Computed values

formula & case & method & remark & result \\
\hline
the aqueous cleavage of the Ga-O bond of Ga(OH)F(H2O)-OGa(OH)2(H2O) (a cluster model of Ga2O3) by OH⁻ & 3 further explicit waters, etchant at 1 mol/L, hydrolysis & r2SCAN-D4/SMD//B3LYP-D4 & this method missed its lab check; includes the metal's uptake of water; the metal may hold too few waters; forms with a further bridge, which can be much lower, were left out & ΔG$_{RC}$ relative to isolated reactants (T = 25 °C) -64.9 kJ/mol; Gibbs free energy of activation for Ga–O bond cleavage at 25 °C relative to the separated reactants -44.3 kJ/mol; Gibbs free energy change from the separated reactants to the product complex at 25 °C -54.0 kJ/mol \\
reaction of OH⁻ with Ge(GeH$_{3}$)$_{2}$(OH)-H (a germanium cluster model) in water that breaks the Ge–H bond & 3 additional explicit water molecules, 1 M etchant, associative mechanism & PBE0-D3(BJ)/SMD//B3LYP-D4 & this method missed its lab check & ΔG$_{RC}$ relative to isolated reactants (T = 25 °C) 10.3 kJ/mol; ΔG‡(TS1) vs. separated reactants (Ge–O formation + H transfer, 25 °C) 39.6 kJ/mol; relative free energy ΔG of the adduct IM1 at 25 °C (separated reactants taken as zero) 32.8 kJ/mol; second-intermediate free energy referenced to the free reactants (bond broken, entering group bonded to the centre, 25 °C) 88.7 kJ/mol; Gibbs free energy of TS3 (H transfer) relative to the separated reactants at 25 °C 87.0 kJ/mol; Gibbs free energy change from the separated reactants to the product complex at 25 °C -3.1 kJ/mol \\
combined attack of H$_{3}$PO$_{4}$(aq) and H$_{3}$O⁺(aq) that cleaves the Si–N bond in silicon nitride modeled as the cluster Si(NH$_{2}$)$_{3}$-N(SiH$_{3}$)$_{2}$ & extra explicit H2O: 3, etchant: 1 mol/L, preassociated, mechanism: associative & ωB97M-V/SMD//B3LYP-D4 & this method missed its lab check & ΔG$_{RC}$ relative to isolated reactants (T = 25 °C) -31.8 kJ/mol; free energy of the Si–O bond-forming transition state TS1 relative to the isolated reactants at 25 °C -18.2 kJ/mol; relative free energy ΔG of the adduct IM1 at 25 °C (separated reactants taken as zero) -95.8 kJ/mol; Gibbs free energy change from the separated reactants to the second intermediate, an adduct, at 25 °C -75.9 kJ/mol; relative Gibbs energy of the third transition state (Si-O bond formation, 25 °C, separated reactants = 0) -70.1 kJ/mol; Int3 adduct free energy vs. free reactants (25 °C) -110.8 kJ/mol \\
the aqueous cleavage of the Si-O bond of Si(OH)F2-OSiH3 (a cluster model of SiO2) by OH⁻ & 3 further explicit waters, etchant at 1 mol/L, associative path & DLPNO-CCSD(T)/CBS//B3LYP-D4 plus ωB97M-V/SMD solvation & this method missed its lab check & ΔG$_{RC}$ relative to isolated reactants (T = 25 °C) -38.4 kJ/mol; ΔG(separated reactants → TS1) for Si-O formation with 2 H transfers at 25 °C 25.7 kJ/mol; ΔG(separated reactants → intermediate adduct) at 25 °C -54.3 kJ/mol; relative free energy of TS2 at 25 °C (Si-O cleavage, separated reactants taken as zero) 8.7 kJ/mol; Gibbs free energy change from the separated reactants to the product complex at 25 °C -42.4 kJ/mol \\
aqueous cleavage of the In-O bond of In(OH)2(H2O)-OZn(OH)(H2O)2 (a cluster model of an oxide of In, Ga, Zn or Sn, such as IGZO or ITO) by water & microsolvated by 3 additional waters, hydrolysis in pure water & ωB97M-V/SMD//B3LYP-D4 & this method missed its lab check; includes the metal's uptake of water; the metal may hold too few waters; forms with a further bridge, which can be much lower, were left out & ΔG$_{RC}$ relative to isolated reactants (T = 25 °C) -11.5 kJ/mol; Gibbs free energy of activation for In–O bond cleavage at 25 °C relative to the separated reactants 29.9 kJ/mol; Gibbs free energy change from the separated reactants to the product complex at 25 °C 12.2 kJ/mol \\
In-As bond breaking by HF$_{2}$⁻(aq) in InAs modeled as an In(OH)$_{2}$(H$_{2}$O)-AsH$_{2}$ cluster & 3 additional explicit H₂O, etchant at 1 mol L⁻¹, path starting with binding of the new group at the metal center & ωB97M-V/SMD//B3LYP-D4 & this method missed its lab check; includes the metal's uptake of water; the metal may hold too few waters & ΔG$_{RC}$ relative to isolated reactants (T = 25 °C) -13.5 kJ/mol; free energy of the In–F bond-forming transition state TS1 relative to the isolated reactants at 25 °C 3.7 kJ/mol; Gibbs free energy at 25 °C of intermediate Int1 (after the metal binds a new ligand other than water, before bond cleavage) referenced to the infinitely separated reactants -17.2 kJ/mol; ΔG‡(TS2, H transfer) measured from the separated reactants at 25 °C 60.8 kJ/mol; ΔG(IM2) relative to isolated reactants (bond unbroken, new metal-bound group other than H₂O, T = 25 °C) 18.9 kJ/mol; relative Gibbs energy of the third transition state (In-F bond formation, 25 °C, separated reactants = 0) 50.6 kJ/mol \\
aqueous cleavage of the Si-N bond of Si(OPO(OH)2)(OH)2-NHSiH3 (a cluster model of nitride in phosphoric acid) by HF with H3O⁺ & extra explicit H2O: 3, etchant: 1 mol/L, preassociated, mechanism: associative & ωB97M-V/C-PCM//B3LYP-D4 & this method missed its lab check & ΔG$_{RC}$ relative to isolated reactants (T = 25 °C) 3.4 kJ/mol; ΔG‡(TS1) vs. separated reactants (Si–F formation + H transfer, 25 °C) 0.9 kJ/mol; ΔG(separated reactants → intermediate adduct) at 25 °C -45.6 kJ/mol; relative free energy of TS2 at 25 °C (Si-N cleavage, separated reactants taken as zero) -27.9 kJ/mol; Gibbs free energy change from the separated reactants to the product complex at 25 °C -99.9 kJ/mol \\
HF-induced Si–O bond rupture in the HSQ model compound SiH$_{2}$(OH)–OSiH$_{3}$ in aqueous media & 3 additional explicit water molecules, 1 M etchant, associative mechanism & LC-ωPBE-D3(BJ)/SMD//B3LYP-D4 & this method missed its lab check & ΔG$_{RC}$ relative to isolated reactants (T = 25 °C) 20.3 kJ/mol; ΔG(separated reactants → TS1) for Si-F formation with 2 H transfers at 25 °C 46.2 kJ/mol; relative free energy ΔG of the adduct IM1 at 25 °C (separated reactants taken as zero) 42.0 kJ/mol; Gibbs free energy change from the separated reactants to the second intermediate, an adduct, at 25 °C 32.0 kJ/mol; Gibbs free energy change from the separated reactants to the product complex at 25 °C 20.7 kJ/mol \\